{"formula": "Sc3Ni8Sn", "sg": "Cm, No. 8", "xc": "PBEsol", "N(E) within ~0.4 eV of EF [states/eV per atom]": 0.870}
{"formula": "FeSc2SiGe", "sg": "Imm2", "xc": "HSE06", "remark": "doubtful: it includes the strain energy of another functional's geometry", "energy of mixing ΔE_mix (reference states: FeSc2Si2 and FeSc2Ge2, both in space group Immm) [meV per atom]": 115.2}